At the SevenNet-l3i5 (machine-learned potential) level, HfVF6 in Fm-3m, #225 (remark: without LO-TO splitting) shows a top zone-centre optical mode of 668 cm⁻¹. At the r²SCAN level, AgInSnO4 in I-4, #82 (remark: without LO-TO splitting) shows a top zone-centre optical mode of 719 cm⁻¹. According to PET-MAD-S 1.6 (machine-learned potential), RbGaPH in P3m1, #156 (remark: without LO-TO splitting) has a top zone-centre optical mode of 1632 cm⁻¹. According to r²SCAN+rVV10, CoPtSe4 in P2/m, #10 ([010] axis strained uniaxially by -3%) (remark: without LO-TO splitting) has a top zone-centre optical mode of 285 cm⁻¹. According to HSE, MoAlB4 in P6/mmm, #191 ([1-100] axis strained uniaxially by -2.4%) (remark: without LO-TO splitting) has a top zone-centre optical mode of 968 cm⁻¹. According to r²SCAN, AgAlS2 in R-3m (-1.2% uniaxial strain along [1-100]) (remark: without LO-TO splitting) has a top zone-centre optical mode of 468 cm⁻¹. According to PET-OMat-S (machine-learned potential), MgHgSe2 in I-42d, #122 ([001] axis strained uniaxially by +1%) (remark: without LO-TO splitting) has a top zone-centre optical mode of 273 cm⁻¹. At the HSE06+D3(BJ) level, LiSO3F in C2/m (remark: without LO-TO splitting) shows a top zone-centre optical mode of 1370 cm⁻¹. According to PET-MAD-S 1.6 (machine-learned potential), Al4NP2As in P-4m2 (remark: without LO-TO splitting) has a top zone-centre optical mode of 555 cm⁻¹. At the GGA-PBEsol level, CdZn5S4Te2 in P3m1, #156 (remark: without LO-TO splitting) shows a top zone-centre optical mode of 331 cm⁻¹. At the r²SCAN level, Na4RaP2 in R-3m, #166 ([1-100] axis strained uniaxially by -2%) (remark: without LO-TO splitting) shows a top zone-centre optical mode of 255 cm⁻¹. According to B3LYP, FrCsPb2F6 in Fm-3m, #225 ((111) biaxial strain, ε = -0.8%) (remark: without LO-TO splitting) has a top zone-centre optical mode of 408 cm⁻¹. At the GFN1-xTB (tight binding) level, InGa5As6 in P31m, #157 ([11-20] axis strained uniaxially by -3%) (remark: without LO-TO splitting) shows a top zone-centre optical mode of 251 cm⁻¹. At the r²SCAN level, Ga4PAs2Sb in I-4, #82 ([110] axis strained uniaxially by -3%) (remark: without LO-TO splitting) shows a top zone-centre optical mode of 351 cm⁻¹. At the GGA-PBEsol level, Ti3AuAl2 in P4/mmm, #123 (remark: without LO-TO splitting) shows a top zone-centre optical mode of 321 cm⁻¹. At the HSE level, B2 TiRu in Pm-3m, #221 (-4.5% strain along [111], no Poisson relaxation) (remark: without LO-TO splitting) shows a top zone-centre optical mode of 280 cm⁻¹. At the GGA-PBEsol level, WPt2Cu in Pmmm, #47 (remark: without LO-TO splitting) shows a top zone-centre optical mode of 206 cm⁻¹. According to r²SCAN+D3(BJ), GaBiSe in P2_1/m, #11 (at the lattice parameters of AlBiSe) (remark: without LO-TO splitting) has a top zone-centre optical mode of 257 cm⁻¹. At the r²SCAN level, Ga2B3P5 in Imm2, #44 (remark: without LO-TO splitting) shows a top zone-centre optical mode of 736 cm⁻¹. According to GGA-PBEsol, Cs4KF5 in I4, #79 (remark: without LO-TO splitting) has a top zone-centre optical mode of 190 cm⁻¹. At the r²SCAN level, Y2ZnIn in P4/mmm, #123 (remark: without LO-TO splitting) shows a top zone-centre optical mode of 156 cm⁻¹. According to GGA-PBEsol, Li4CaP2 in R-3m (remark: without LO-TO splitting) has a top zone-centre optical mode of 482 cm⁻¹. According to GGA-PBEsol, Sc2SbBi in P63/mmc (at 4 GPa) (remark: without LO-TO splitting) has a top zone-centre optical mode of 262 cm⁻¹. According to GGA-PBEsol, Mg4YSc3Ir2 in Amm2, #38 ((010) biaxial strain, ε = -0.75%) (remark: without LO-TO splitting) has a top zone-centre optical mode of 261 cm⁻¹.